Calculations on Ge substituting for P (Ge_P) in Ca4PBr5 (C2/m) (sublattice concentration 1/4) with r2SCAN+D3(BJ) yield a ΔE_sub of 2.85 eV.
With hybrid DFT (HSE06), we obtain for Hf substituting for Sc in Lu2ScAlO6 (R3) (1 in 4) a ΔE_sub of 1.90 eV.
Calculations on Pb substituting for As in SrFe2PAs (I4mm) (1 in 5) with SCAN+rVV10 yield a ΔE_sub of 2.40 eV.
Calculations on Sn substituting for Ge (Sn_Ge) (next to 3 Cu and 6 Sc) in ScCuGe (P31m) (sublattice concentration 1/9) with hybrid DFT (HSE06) yield a ΔE_sub of 0.88 eV.
With r2SCAN+rVV10, we obtain for Bi substituting for Pt (Bi_Pt) in L12 TiPt3 (sublattice concentration 1/24) a ΔE_sub of 3.88 eV.
Calculations on Nb substituting for Pd (Nb_Pd) in δ-Pd2Al3 (sublattice concentration 1/18) with DFT (r2SCAN) yield a ΔE_sub of 3.72 eV.
Calculations on Co substituting for Pt (Co_Pt) in Pt3NiSe8 (R-3m) (sublattice concentration 1/12) with rVV10 yield a ΔE_sub of 0.24 eV.
Calculations on Sn substituting for Bi (Sn_Bi) (site 1 of 2) in BiO2 (Pnna) (sublattice concentration 1/16) with r2SCAN+D3(BJ)-ATM yield a ΔE_sub of 0.21 eV.
Calculations on Pb substituting for Si (site 2 of 3) in breyite (CaSiO3) (P-1) (1 in 6) with LAK (remark: doubtful: it includes the strain energy of another functional's geometry) yield a ΔE_sub of 8.05 eV.
With r2SCAN+D3(BJ), we obtain for Sn substituting for Al (Sn_Al) in GaAl2C (P63/mmc) (sublattice concentration 1/36) (remark: doubtful) a ΔE_sub of 1.77 eV.
Calculations on Al substituting for Mg (Al_Mg) (site 3 of 3) in Mg5In (C2/m) (sublattice concentration 1/45) with hybrid DFT (HSE06) yield a ΔE_sub of 0.18 eV.
With r2SCAN+SOC, we obtain for Ba substituting for Sr (Ba_Sr) in SrBi2O6 (P-31m) (sublattice concentration 1/6) a ΔE_sub of 0.14 eV.
With DFT-PBEsol, we obtain for In substituting for Cd (In_Cd) in Fr2CdTe2 (Ibam) (sublattice concentration 1/6) a ΔE_sub of 0.80 eV.
With DFT (r2SCAN), we obtain for As substituting for S (As_S) in Cd3SSe2 (Cc) (sublattice concentration 1/6) a ΔE_sub of 2.44 eV.
Calculations on Sn substituting for Ga (Sn_Ga) in Ta5GaSi2 (Fmmm) (sublattice concentration 1/4) with r2SCAN+SOC (remark: doubtful: it includes the strain energy of another functional's geometry) yield a ΔE_sub of 1.14 eV.
With DFT (r2SCAN), we obtain for Pb substituting for Sn (Pb_Sn) (6-fold site) in Ir2PdSn4 (R-3m) (sublattice concentration 1/16) a ΔE_sub of 0.47 eV.
Calculations on Ge substituting for In (Ge_In) (next to 8 In and 4 Y) in YScIn6 (P4/mmm) (sublattice concentration 1/24) with DFT (r2SCAN) yield a ΔE_sub of 0.18 eV.
With MACE-MPA-0 (machine-learned potential), we obtain for vanadium substituting for Nb in NbMoB2 (Amm2) (sublattice concentration 1/7) a ΔE_sub of 0.11 eV.
Calculations on La substituting for Ca in BaCaZnSe3 (Cmcm) (1 in 6) with SOGGA (remark: doubtful: it includes the strain energy of another functional's geometry) yield a ΔE_sub of 0.30 eV.
With DFT (r2SCAN), we obtain for Cd substituting for Ga (Cd_Ga) (site 2 of 3) in InGa5PAs5 (P2) (sublattice concentration 1/10) a ΔE_sub of 1.14 eV.
Calculations on Ta substituting for Zr (Ta_Zr) in Mg2ScZrAu2Ag2 (P-4m2) (sublattice concentration 1/4) with DFT-PBEsol yield a ΔE_sub of 1.55 eV.
Calculations on Zn substituting for Au (Zn_Au) (12-fold site) in Au7Cu2 (P-62m) (sublattice concentration 1/21) with DFT (r2SCAN) yield a ΔE_sub of -0.59 eV.
Calculations on C substituting for N (C_N) (next to 4 In) in In4GaAlN6 (R3) (sublattice concentration 1/12) with vdW-DF-cx (remark: doubtful: it includes the strain energy of another functional's geometry) yield a ΔE_sub of 3.72 eV.
With DFT-PBEsol, we obtain for Bi substituting for Ti (Bi_Ti) in K2HTiF7 (P21/m) (sublattice concentration 1/4) a ΔE_sub of 7.57 eV.